{"formula": "Si adatom layer on Si-terminated CoSi2(111)", "case": "supercell area of 1.12 nm²", "xc": "RPBE//rev-vdW-DF2", "remark": "not checked against measurements; lies above a mixture of thinner and denser layers in rev-vdW-DF2", "average formation energy per adsorbate at a coverage of 2.7 nm⁻², relative to gas-phase SiH4 and H2 [eV]": -0.08, "average formation energy per adsorbate at a coverage of 5.4 nm⁻², relative to gas-phase SiH4 and H2 [eV]": 0.10, "average formation energy per adsorbate at a coverage of 8.1 nm⁻², relative to gas-phase SiH4 and H2 [eV]": 0.04, "average formation energy per adsorbate at a coverage of 10.8 nm⁻², relative to gas-phase SiH4 and H2 [eV]": 0.01, "average formation energy per adsorbate at a coverage of 13.5 nm⁻², relative to gas-phase SiH4 and H2 [eV]": -0.04}
{"formula": "Rh(211) surface with a 2,4-pentanedionate adlayer", "case": "1.07 nm² cell, acac: acetylacetonate", "xc": "r2SCAN+rVV10//rev-vdW-DF2", "remark": "not checked against measurements; a forced packing, past saturation; the slab's lower magnetic state isn't used", "adlayer formation energy per adsorbate at 5.6 nm⁻², from CH4(g), H2O(g) and H2(g) [eV]": 6.25}
{"formula": "adlayer of EtCp on Si-terminated IrSi(011) (axes b < a < c)", "case": "supercell area of 1.57 nm²", "xc": "r2SCAN+rVV10//rev-vdW-DF2", "remark": "not checked against measurements", "average formation energy per adsorbate at a coverage of 0.6 nm⁻², relative to gas-phase CH4 and H2 [eV]": 6.42, "average formation energy per adsorbate at a coverage of 1.3 nm⁻², relative to gas-phase CH4 and H2 [eV]": 6.40, "average formation energy per adsorbate at a coverage of 1.9 nm⁻², relative to gas-phase CH4 and H2 [eV]": 6.42, "average formation energy per adsorbate at a coverage of 2.5 nm⁻², relative to gas-phase CH4 and H2 [eV]": 6.41, "average formation energy per adsorbate at a coverage of 3.2 nm⁻², relative to gas-phase CH4 and H2 [eV]": 6.69, "average formation energy per adsorbate at a coverage of 3.8 nm⁻², relative to gas-phase CH4 and H2 [eV]": 6.98}
{"formula": "CH3O adlayer on the Ni/Si-terminated NiSi(010) surface (b < a < c)", "case": "supercell area of 1.16 nm²", "xc": "RPBE//rev-vdW-DF2", "remark": "not checked against measurements; the surface itself rearranges; at best metastable in rev-vdW-DF2; may be far too high, as forms that rebuild the surface were set aside", "adlayer formation energy per adsorbate at 11.3 nm⁻², from CH4(g), H2O(g) and H2(g) [eV]": 1.60, "adlayer formation energy per adsorbate at 12.1 nm⁻², from CH4(g), H2O(g) and H2(g) [eV]": 1.91}
{"formula": "adlayer of CN on the Al-terminated (110) surface of Al3Ta", "case": "supercell area of 1.4 nm²", "xc": "r2SCAN+rVV10//rev-vdW-DF2", "remark": "not checked against measurements; the surface itself rearranges; at best metastable in rev-vdW-DF2; may be far too high, as forms that rebuild the surface were set aside", "adlayer formation energy per adsorbate at 9.3 nm⁻², from CH4(g), NH3(g) and H2(g) [eV]": 2.68}
{"formula": "an adlayer of SiCl on Si-terminated MnP-type RhSi(011) (axes b < a < c)", "case": "1.58 nm² cell", "xc": "optB88-vdW//rev-vdW-DF2", "remark": "not checked against measurements; at best metastable in rev-vdW-DF2", "adlayer formation energy per adsorbate at 11.4 nm⁻², from SiH4(g), HCl(g) and H2(g) [eV]": -1.07}
{"formula": "adlayer of IrCp on Ir(211)", "case": "supercell area of 1.09 nm²", "xc": "r2SCAN+rVV10//rev-vdW-DF2", "remark": "not checked against measurements; a forced packing, past saturation", "average formation energy per adsorbate at a coverage of 5.5 nm⁻², relative to bulk Ir and gas-phase CH4 and H2 [eV]": 6.66}
{"formula": "CH3CH(CH3)O overlayer on the Al-terminated (110) face of γ-TiAl", "case": "supercell area of 1.37 nm²", "xc": "rev-vdW-DF2", "remark": "not checked against measurements; the surface itself rearranges; may be far too high, as forms that rebuild the surface were set aside", "adlayer formation energy per adsorbate at 7.3 nm⁻², from CH4(g), H2O(g) and H2(g) [eV]": 1.69}
{"formula": "NH adsorbate layer on the Si termination of hexagonal MoSi2(10-11)", "case": "supercell area of 1.07 nm²", "xc": "optB88-vdW//rev-vdW-DF2", "remark": "not checked against measurements; the surface itself rearranges; at best metastable in rev-vdW-DF2", "average formation energy per adsorbate at a coverage of 18.7 nm⁻², relative to gas-phase NH3 and H2 [eV]": -0.26}
{"formula": "adlayer of CH3C on Si-terminated TiSi2(111) in the C54 phase", "case": "supercell area of 1.36 nm²", "xc": "r2SCAN+rVV10//rev-vdW-DF2", "remark": "not checked against measurements; the surface itself rearranges; at best metastable in rev-vdW-DF2", "average formation energy per adsorbate at a coverage of 10.3 nm⁻², relative to gas-phase CH4 and H2 [eV]": 2.54}
{"formula": "an adlayer of EtCp on Al/Ir-terminated IrAl(110)", "case": "1.02 nm² cell", "xc": "RPBE//rev-vdW-DF2", "remark": "not checked against measurements; a forced packing, past saturation", "average formation energy per adsorbate at a coverage of 4.9 nm⁻², relative to gas-phase CH4 and H2 [eV]": 9.43}
{"formula": "an adlayer of Cp on Ni(111)", "case": "0.85 nm² cell", "xc": "RPBE//rev-vdW-DF2", "remark": "not checked against measurements", "average formation energy per adsorbate at a coverage of 1.2 nm⁻², relative to gas-phase CH4 and H2 [eV]": 6.11, "average formation energy per adsorbate at a coverage of 2.4 nm⁻², relative to gas-phase CH4 and H2 [eV]": 6.44, "average formation energy per adsorbate at a coverage of 3.5 nm⁻², relative to gas-phase CH4 and H2 [eV]": 6.83}
{"formula": "C/NiAl(110) adlayer system with atomic C on the mixed Al/Ni termination", "case": "supercell area of 0.94 nm²", "xc": "rev-vdW-DF2", "remark": "not checked against measurements; the surface itself rearranges; lies above a mixture of thinner and denser layers in rev-vdW-DF2", "average formation energy per adsorbate at a coverage of 5.3 nm⁻², relative to gas-phase CH4 and H2 [eV]": 2.65}
{"formula": "C2H5C5H4 overlayer on Al–Co-terminated CoAl(110)", "case": "supercell area of 1.6 nm²", "xc": "rev-vdW-DF2", "remark": "not checked against measurements", "average formation energy per adsorbate at a coverage of 0.6 nm⁻², relative to gas-phase CH4 and H2 [eV]": 5.54, "average formation energy per adsorbate at a coverage of 1.3 nm⁻², relative to gas-phase CH4 and H2 [eV]": 5.55, "average formation energy per adsorbate at a coverage of 1.9 nm⁻², relative to gas-phase CH4 and H2 [eV]": 5.61, "average formation energy per adsorbate at a coverage of 2.5 nm⁻², relative to gas-phase CH4 and H2 [eV]": 5.69, "average formation energy per adsorbate at a coverage of 4.4 nm⁻², relative to gas-phase CH4 and H2 [eV]": 6.27}
{"formula": "layer of CH3C adsorbed on the (001) face of beta-Mo2N terminated by both molybdenum and nitrogen", "case": "supercell area of 1.08 nm²", "xc": "RPBE//rev-vdW-DF2", "remark": "not checked against measurements", "average formation energy per adsorbate at a coverage of 0.9 nm⁻², relative to gas-phase CH4 and H2 [eV]": 1.79, "average formation energy per adsorbate at a coverage of 1.9 nm⁻², relative to gas-phase CH4 and H2 [eV]": 1.86, "average formation energy per adsorbate at a coverage of 2.8 nm⁻², relative to gas-phase CH4 and H2 [eV]": 1.95, "average formation energy per adsorbate at a coverage of 4.6 nm⁻², relative to gas-phase CH4 and H2 [eV]": 2.15, "average formation energy per adsorbate at a coverage of 5.6 nm⁻², relative to gas-phase CH4 and H2 [eV]": 2.28, "average formation energy per adsorbate at a coverage of 6.5 nm⁻², relative to gas-phase CH4 and H2 [eV]": 2.47}
{"formula": "adsorbed layer of bromine atoms on the Si termination of TiSi(210) (lattice constants a > c > b)", "case": "supercell area of 0.97 nm²", "xc": "rev-vdW-DF2", "remark": "not checked against measurements; at best metastable in rev-vdW-DF2; lies above a mixture of thinner and denser layers in rev-vdW-DF2", "average formation energy per adsorbate at a coverage of 11.3 nm⁻², relative to gas-phase Br2 [eV]": -1.06}